At the r2SCAN+D3(BJ) level, ordered GaTe0.5Se0.5 [#12] shows an average interlayer spacing of 8.346 Å.

According to r2SCAN+rVV10, Ge2ZrF8 [C2/m] has an average interlayer spacing of 4.943 Å.

At the r2SCAN+D3(BJ) level, NbWS3Se [#11] shows an average interlayer spacing of 6.207 Å.

According to r2SCAN+D3(BJ), Ta5S8 [C2/m] has an average interlayer spacing of 12.42 Å.

According to r2SCAN+rVV10, MnSnSe4 [#12] has an average interlayer spacing of 5.941 Å.

At the HSE06+D3 level, MgVI4 [#10] shows an average interlayer spacing of 6.986 Å.

According to r2SCAN+D3(BJ), ordered ZrS0.5SeTe0.5 [#8] has an average interlayer spacing of 6.395 Å.

At the HSE06+D3 level, WMoS4 [Pc] shows an average interlayer spacing of 6.266 Å.

According to r2SCAN+D3(BJ), ordered GaSe0.5S0.5 [#8] has an average interlayer spacing of 7.936 Å.

According to r2SCAN+rVV10, PdTeO3 [#11] has an average interlayer spacing of 6.237 Å.

At the HSE06+D3 level, Sn3S3Se2Te [Cm] shows an average interlayer spacing of 6.324 Å.

At the r2SCAN+D3(BJ) level, TaCoTe2 [P21/c] shows an average interlayer spacing of 7.379 Å.